Calculated properties

Compound	Case	Theory	Remark	Result
the reaction acac* → CH3C(O)CHC(CH2)O* + H* on Rh(100)	acac: acetylacetonate	rev-vdW-DF2	this method missed its lab check	Ea from the adsorbed reactant 0.29 eV
reaction Al(iPr-amd)(CH3)* → Al(iPr-amd)* + CH3* on Al/Cu-terminated η2-CuAl(001) (axes b < c < a)	iPr-amd: N,N'-diisopropylacetamidinate	optB88-vdW//rev-vdW-DF2	the same calculation in rev-vdW-DF2 missed its lab check; the barrier may be far too high, as the path may not begin at the reactant's lowest pose	Ea from the adsorbed reactant 1.24 eV
the reaction Al(N(CH3)2)2* → Al(N(CH3)2)* + N(CH3)2* on Al/Ru-terminated RuAl(110)	-	r2SCAN+rVV10//rev-vdW-DF2	the same calculation in rev-vdW-DF2 missed its lab check; the slab's lower magnetic state isn't used	Ea from the adsorbed reactant 0.56 eV
reaction Ti(CH3)2Cp2* → Ti(CH3)2(Cp)* + (Cp)* on Si-terminated C54-TiSi2(111) precovered with 3.9 N(CH3)2 per nm²	surface cell area 1.82 nm²	optB88-vdW//rev-vdW-DF2	the same calculation in rev-vdW-DF2 missed its lab check on clean surfaces' barriers; the search may have missed a lower arrangement of the layer; a lower path may have been missed; only an estimate, as no saddle converged	Ea from the adsorbed reactant 2.99 eV; transition-state energy relative to the gas-phase reactant 2.23 eV
the reaction Co(EtCp)2* → Co(EtCp)* + (EtCp)* on Co(0001)	-	RPBE//rev-vdW-DF2	the path may rise further; only an estimate, as no saddle converged; the reactant is unbound in this method, so this means little	Ea from the adsorbed reactant 1.98 eV
reaction Ru(EtCp)(dmpd)* → Ru(CH3C(CH2)CHC(CH2)CH2)(EtCp)* + H* on Ru(10-15) precovered with 1.2 (EtCp) per nm²	1.69 nm² cell, dmpd: 2,4-dimethylpentadienyl	RPBE//rev-vdW-DF2	-	Ea from the adsorbed reactant 0.91 eV; transition-state energy relative to the gas-phase reactant 0.21 eV
reaction Ti(N(CH3)2)2Cl2* → Ti(N(CH3)2)2Cl* + Cl* on Al-terminated γ-TiAl(110) precovered with 3.7 CH3CH(CH2)CH3 per nm²	surface cell area 1.37 nm²	optB88-vdW//rev-vdW-DF2	the same calculation in rev-vdW-DF2 missed its lab check on clean surfaces' barriers; the surface itself rearranges; the layer rearranges into a higher form than its reference, and a lower one may exist; may include a further rebuilding of the surface; getting through the layer probably has a higher barrier	Ea from the adsorbed reactant 1.75 eV; transition-state energy relative to the gas-phase reactant 0.97 eV
cyclo[CCCH₂CH₂CCCH₂CH]* → cyclo[CCCH₂CH₂CCCHCH]* + H* on Ir(100)	-	optB88-vdW//rev-vdW-DF2	the same calculation in rev-vdW-DF2 missed its lab check	Ea from the adsorbed reactant 1.18 eV
splitting of surface-bound PtO(acac) into PtO* and acac* at Pt(111)	acac: acetylacetonate	r2SCAN+rVV10//rev-vdW-DF2	the same calculation in rev-vdW-DF2 missed its lab check; may include the slab's own magnetism	Ea from the adsorbed reactant 1.27 eV
reaction Ni(CH2CHCH2)(Cp)* → Ni(cyclo[CCHCHCHCH])(CH2CHCH2)* + H* on Ni/Si-terminated NiSi(111) precovered with 5.2 Cl per nm²	surface cell area 1.16 nm²	rev-vdW-DF2	this method missed its lab check on clean surfaces' barriers; the layer rearranges into a higher form than its reference, and a lower one may exist; the search may have missed a lower arrangement of the layer	Ea from the adsorbed reactant 1.09 eV; transition-state energy relative to the gas-phase reactant 0.40 eV
reaction Si2H6* → SiH3SiH2* + H* on Si-terminated IrSi(011) (axes b < a < c) precovered with 4.4 PF3 per nm²	surface cell area 1.57 nm²	rev-vdW-DF2	this method missed its lab check on clean surfaces' barriers; the saddle has no imaginary mode on a rigid slab	Ea from the adsorbed reactant 0.15 eV
Zr(CH₃)₂* → Zr(CH₂)(CH₃)* + H* on Si-terminated ZrSi₂(021) (c < a < b)	-	r2SCAN+rVV10//rev-vdW-DF2	the same calculation in rev-vdW-DF2 missed its lab check	Ea from the adsorbed reactant 0.78 eV